Computed values

| crystal | system | theory | greatest kinetic energy of any other atom (after a recoil of 35.7 eV) [eV] | greatest kinetic energy of any other atom (after a recoil of 42.8 eV) [eV] | greatest kinetic energy of any other atom (after a recoil of 46.9 eV) [eV] | greatest kinetic energy of any other atom (after a recoil of 51.4 eV) [eV] |
|---|---|---|---|---|---|---|
| Si3N4 | recoiling N atom, β-Si3N4 lattice, site on a triad axis, 3-fold coordinated by Si, cell size 182 atoms, temperature 0 K, recoil misaligned from [10-10] by ca. 3° and aimed 6° off a bonded neighbour, Si atom at a lateral offset of 0.2 Å and a forward distance of 1.7 Å | r2SCAN molecular dynamics | 22.5 | 27.6 | 30.6 | 34.0 |